Calculated properties

According to HSE, HfTaN in P4/nmm, no. 129 has a mean density of states in a window of roughly ±0.4 eV centred on EF of 0.343 states/eV per atom. According to r²SCAN, a neutral Sr-site vacancy in SrMg₂Sn₄ in P1̄, no. 2 (28-atom supercell, elemental reference states) has a formation energy E_f of 2.29 eV. According to r²SCAN, a neutral Zr-site vacancy in a sheet of zirconium monochloride (calculated in a cell of 36 atoms) has a mean density of states in a window of roughly ±0.4 eV centred on EF of 0.409 states/eV per atom. At the HSE12 level, the (101̄0) face of Hf₂As in P6̄2m, no. 189 (12.5 Å thick film) (remark: doubtful: it includes the strain energy of another functional's geometry) shows a surface energy γ of 1.47 J/m2. At the HSE level, the (110) face of CoPd₄Al₅ in P4/mmm, no. 123 (6.3 Å thick film) shows a net magnetic moment μ of 0.13 μ_B/atom. According to r2SCAN+rVV10, Nb substituting for Ti in TiMnGa4 in P4/mmm (1 in 4) has a mean density of states in a window of roughly ±0.4 eV centred on EF of 0.253 states/eV per atom. At the optB88-vdW level, BaAu2SnSb in I-4m2 shows a mean density of states in a window of roughly ±0.4 eV centred on EF of 0.397 states/eV per atom. According to GGA-PBEsol, the (001) face of orthorhombic nickel monosilicide in Pnma, no. 62 (11.0 Å thick film) has a surface energy γ of 2.11 J/m2. At the optB88-vdW level, a two-dimensional crystal of HfZrTiS₆ in Cm, no. 8 (1L) shows a calculated band gap of 0.70 eV. According to MS-PBEl, the (110) surface of Ti8Ta in I4/mmm (12.2 Å film) has a calculated band gap of 0.00 eV. At the HSE level, the neutral N interstitial in CaCo₂SiGe in I4mm, no. 107 (calculated in a cell of 25 atoms) shows a mean density of states in a window of roughly ±0.4 eV centred on EF of 0.246 states/eV per atom. According to PET-MAD-S 1.6+D3(BJ) (machine-learned potential), SrBiBS4 in C2/m has an average volume per atom of 23.0 Å^3/atom. At the GGA-PBEsol level, Al incorporated on the Co sublattice (site 3 of 4) in FeCo₇ in P6̄m2, no. 187 (3.57% Al-doped) shows a mean density of states in a window of roughly ±0.4 eV centred on EF of 1.174 states/eV per atom, a spin polarisation near the Fermi level of -31.98 %, a total spin moment ms of the cell of 49.66 μB and a maximum local spin moment of 2.221 μB. At the LDA level, CdSnZnO₃ in P2₁/m, no. 11 shows an average electron effective mass of 0.51 m0. At the GGA-PBEsol level, Cd substituting for Ag (next to 10 Ag) in ScAg5 in P4/mmm (1 in 20) shows an energy of substitution of -0.33 eV. According to r²SCAN, Co incorporated on the Zn sublattice in ilmenite-type zinc metagermanate (25% Co-doped) has a total spin moment ms of the cell of 3 μB and a maximum local spin moment of 2.613 μB.